Computed values

Q: What does r2SCAN molecular dynamics give for the recoil ejection of F from the surface of fluorinated α-Al2O3 (0001) with terminal and bridging F coverages of 5.1 and 5.1 nm⁻² (single trajectory, F bonded to 3 Al atoms of the slab and 2.33 Å lower than the highest atom, given 14.99 eV of kinetic energy along the outward normal, 1.37 nm² supercell, T = 0 K)?
A: The site-projected magnetic moment of the F (atomic spheres) at 45.65 fs is 0.48 μ_B, the site-projected magnetic moment of the F (atomic spheres) at 58.72 fs is 0.58 μ_B and the site-projected magnetic moment of the F (atomic spheres) at 71.16 fs is 0.60 μ_B.